{"formula": "gaseous Hf(MeCp)2Me(OMe)⁻", "case": "doublet, anion of: methoxo(methyl)bis(methylcyclopentadienyl)hafnium", "xc": "ωB97X-D3(BJ)", "remark": "more diffuse functions might bind the anion more; the ion is at best metastable", "Hirshfeld charge on the Hf atom [e]": 0.48, "Hirshfeld charge on each methylcyclopentadienyl ligand [e]": -0.39, "Hirshfeld charge on the methyl ligand [e]": -0.35, "Hirshfeld charge on the methoxo ligand [e]": -0.36, "Hirshfeld spin population on the Hf atom": 0.46, "lowest Hirshfeld spin population on one methylcyclopentadienyl ligand": 0.22}
{"formula": "gaseous HfCp2(OMe)2", "case": "name: bis(cyclopentadienyl)dimethoxohafnium", "xc": "ωB97X-D3(BJ)", "Hirshfeld charge on the Hf atom [e]": 0.62, "Hirshfeld charge on each cyclopentadienyl ligand [e]": -0.06, "Hirshfeld charge on each methoxo ligand [e]": -0.25}
{"formula": "gaseous Hf(MeCp)(NMe2)3⁺", "case": "doublet, cation of: tris(dimethylamido)(methylcyclopentadienyl)hafnium", "xc": "ωB97X-D3(BJ)", "Hirshfeld charge on the Hf atom [e]": 0.63, "Hirshfeld charge on the methylcyclopentadienyl ligand [e]": 0.13, "least positive Hirshfeld charge on one dimethylamido ligand [e]": -0.08, "most positive Hirshfeld charge on one dimethylamido ligand [e]": 0.37, "Hirshfeld spin population on the Hf atom": -0.01, "Hirshfeld spin population on the methylcyclopentadienyl ligand": 0.06}
{"formula": "gaseous Hf(CH2Ph)Cl3", "case": "name: (benzyl)trichlorohafnium", "xc": "ωB97X-D3(BJ)", "Hirshfeld charge on the Hf atom [e]": 0.61, "Hirshfeld charge on the benzyl ligand [e]": 0.00, "least positive Hirshfeld charge on one Cl atom [e]": -0.23, "most positive Hirshfeld charge on one Cl atom [e]": -0.19}